Computed values

At the phonons alone in PBEsol, at 300 K level, hexagonal Zr5Ge3 (P6_3/mcm, No. 193) shows an electron MFP at 300 K of 6.8 nm.

According to phonons alone in PBEsol, at 300 K, hexagonal DyCd2 (P6/mmm, No. 191) has an electron MFP at 300 K of 5.5 nm.

According to the Boltzmann equation for a metal (on r²SCAN's electron-phonon coupling, with PBEsol's spin-orbit correction), hexagonal Sc3P2Te (P6_3/mmc, No. 194) has an electron MFP at 300 K of 14.8 nm, an intrinsic (phonon-limited) resistivity ρe-ph at T = 300 K (r²SCAN plus SOC correction, if any) of 18.65 μΩ cm, a ρ(300 K) for 8 nm × 8 nm wire (r2SCAN, SOC-corrected where applicable) of 26.5 μΩ cm, a r2SCAN Drude scattering time τ of electrons at 300 K, including any SOC correction of 28.3 fs, a resistivity anisotropy ρ_max/ρ_min (r2SCAN, with any spin-orbit correction) of 46.74 and a phonon-limited resistivity at 300 K along the most conductive direction (r2SCAN, with any spin-orbit correction) of 12.56 μΩ cm.

At the the Boltzmann equation for a metal (on r²SCAN's electron-phonon coupling, with PBEsol's spin-orbit correction) level, orthorhombic ScHf2N2 (Immm, No. 71) shows an electron MFP at 300 K of 4.4 nm, an intrinsic (phonon-limited) resistivity ρ at 300 K of 36.54 μΩ cm, a ρ(300 K) for 8 nm × 8 nm wire (r2SCAN, SOC-corrected where applicable) of 36.6 μΩ cm, a r2SCAN Drude scattering time τ of electrons at 300 K, including any SOC correction of 7.3 fs, a resistivity anisotropy ρ_max/ρ_min (r2SCAN, with any spin-orbit correction) of 1.81 and a phonon-limited resistivity at 300 K along the most conductive direction (r2SCAN, with any spin-orbit correction) of 26.98 μΩ cm.

According to phonons alone in PBEsol, at 300 K, tetragonal Nb3P (I-4, No. 82) has an electron MFP at 300 K of 1.3 nm.

According to phonons alone in r²SCAN, at 300 K, orthorhombic ZrVP (Pnma, No. 62) has an electron MFP at 300 K of 5.9 nm and an intrinsic (phonon-limited) resistivity ρ at 300 K of 42.70 μΩ cm.

At the phonons alone in PBEsol, at 300 K level, Zr2InC MAX phase shows an electron MFP at 300 K of 14.8 nm.

According to phonons alone in PBEsol, at 300 K, monoclinic Sc4TiN5 (C2/m, No. 12) has an electron MFP at 300 K of 13.6 nm.

According to phonons alone in PBEsol, at 300 K, Li2PdH2 (I4/mmm) has an electron MFP at 300 K of 34.2 nm.

At the phonons alone in PBEsol, at 300 K level, monoclinic BaMg3Hg2 (C2/m, No. 12) shows an electron MFP at 300 K of 4.5 nm.

According to the Boltzmann equation for a metal (on r²SCAN's electron-phonon coupling, with PBEsol's spin-orbit correction), cubic LiAuBi (F-43m, No. 216) has an electron MFP at 300 K of 7.57 nm, an intrinsic (phonon-limited) resistivity ρe-ph at T = 300 K (r²SCAN plus SOC correction, if any) of 21.57 μΩ cm, a ρ(300 K) for 8 nm × 8 nm wire (r2SCAN, SOC-corrected where applicable) of 34.1 μΩ cm, a r2SCAN Drude scattering time τ of electrons at 300 K, including any SOC correction of 9.2 fs, a resistivity anisotropy ρ_max/ρ_min (r2SCAN, with any spin-orbit correction) of 1.00 and a phonon-limited resistivity at 300 K along the most conductive direction (r2SCAN, with any spin-orbit correction) of 21.57 μΩ cm.

At the phonons alone in PBEsol, at 300 K level, RbIn2As2 (C2/m) shows an electron MFP at 300 K of 8.7 nm.

According to phonons alone in PBEsol, at 300 K, orthorhombic TiVP (Pnma, No. 62) has an electron MFP at 300 K of 6.0 nm.

At the phonons alone in PBEsol, at 300 K level, tetragonal Ti2Ag (I4/mmm, No. 139) shows an electron MFP at 300 K of 6.4 nm.

At the phonons alone in PBEsol, at 300 K level, trigonal Sc3SbTe2 (P-3m1, No. 164) shows an electron MFP at 300 K of 3.8 nm.

According to phonons alone in r²SCAN, at 300 K, orthorhombic Hf2ZrO (Cmmm, No. 65) has an electron MFP at 300 K of 7.3 nm.

According to phonons alone in PBEsol, at 300 K, hexagonal Hf2ZnN (P6_3/mmc, No. 194) has an electron MFP at 300 K of 5.7 nm.

According to the Boltzmann equation for a metal (on r²SCAN's electron-phonon coupling, with PBEsol's spin-orbit correction), A15 V3Sb has an electron MFP at 300 K of 3.0 nm, an intrinsic (phonon-limited) resistivity ρ at 300 K of 129.02 μΩ cm, a ρ(300 K) for 8 nm × 8 nm wire (r2SCAN, SOC-corrected where applicable) of 163.1 μΩ cm, a r2SCAN Drude scattering time τ of electrons at 300 K, including any SOC correction of 11.9 fs, a resistivity anisotropy ρ_max/ρ_min (r2SCAN, with any spin-orbit correction) of 1.00 and a phonon-limited resistivity at 300 K along the most conductive direction (r2SCAN, with any spin-orbit correction) of 129.02 μΩ cm.

According to phonons alone in PBEsol, at 300 K, tetragonal TmCo2Ge2 (I4/mmm, No. 139) has an electron MFP at 300 K of 8.7 nm.

At the phonons alone in r²SCAN, at 300 K level, tetragonal YZr4N5 (I4/m, No. 87) shows an electron MFP at 300 K of 5.2 nm and an intrinsic (phonon-limited) resistivity ρ at 300 K of 18.48 μΩ cm.

At the phonons alone in PBEsol, at 300 K level, NiZn3 (I4/mmm) shows an electron MFP at 300 K of 12.8 nm.

At the phonons alone in PBEsol, at 300 K level, orthorhombic BaPd2In (Pmmn, No. 59) shows an electron MFP at 300 K of 13.7 nm.

According to phonons alone in PBEsol, at 300 K, orthorhombic yttrium tritelluride (Cmcm, No. 63) has an electron MFP at 300 K of 11.8 nm.

According to phonons alone in r²SCAN, at 300 K, ZrGeSi (Cmcm) has an electron MFP at 300 K of 15.2 nm and an intrinsic (phonon-limited) resistivity ρ at 300 K of 20.50 μΩ cm.

At the phonons alone in PBEsol, at 300 K level, rhombohedral La3Pt4 (R-3, No. 148) shows an electron MFP at 300 K of 4.5 nm.

According to phonons alone in PBEsol, at 300 K, Ru2Al3 (I4/mmm) has an electron MFP at 300 K of 21.2 nm.

According to phonons alone in PBEsol, at 300 K, FeB-type titanium monosilicide (Pnma, No. 62) has an electron MFP at 300 K of 16.2 nm.

At the the Boltzmann equation for a metal (on r²SCAN's electron-phonon coupling, with PBEsol's spin-orbit correction) level, orthorhombic ThCoGe2 (Cmcm, No. 63) shows an electron MFP at 300 K of 5.8 nm, an intrinsic (phonon-limited) resistivity ρ at 300 K of 30.67 μΩ cm, a ρ(300 K) for 8 nm × 8 nm wire (r2SCAN, SOC-corrected where applicable) of 33.8 μΩ cm, a r2SCAN Drude scattering time τ of electrons at 300 K, including any SOC correction of 10.7 fs, a resistivity anisotropy ρ_max/ρ_min (r2SCAN, with any spin-orbit correction) of 3.60 and a phonon-limited resistivity at 300 K along the most conductive direction (r2SCAN, with any spin-orbit correction) of 20.90 μΩ cm.

According to phonons alone in PBEsol, at 300 K, KAg3In2 (Cmcm) has an electron MFP at 300 K of 7.7 nm.

At the phonons alone in PBEsol, at 300 K level, rhombohedral In3Se4 (R-3m, No. 166) shows an electron MFP at 300 K of 7.9 nm.

According to the Boltzmann equation for a metal (on r²SCAN's electron-phonon coupling, with PBEsol's spin-orbit correction), epsilon-tantalum nitride (P-62m, No. 189) has an electron MFP at 300 K of 32.1 nm, an intrinsic (phonon-limited) resistivity ρ at 300 K of 12.14 μΩ cm, a ρ(300 K) for 8 nm × 8 nm wire (r2SCAN, SOC-corrected where applicable) of 31.3 μΩ cm, a r2SCAN Drude scattering time τ of electrons at 300 K, including any SOC correction of 39.4 fs, a resistivity anisotropy ρ_max/ρ_min (r2SCAN, with any spin-orbit correction) of 1.03 and a phonon-limited resistivity at 300 K along the most conductive direction (r2SCAN, with any spin-orbit correction) of 12.04 μΩ cm. As measured, TaN (P-62m) has a resistivity of 128 μΩ cm (ε).

At the phonons alone in PBEsol, at 300 K level, tetragonal Ni4Zn3Si (P4/mmm, No. 123) shows an electron MFP at 300 K of 15.3 nm.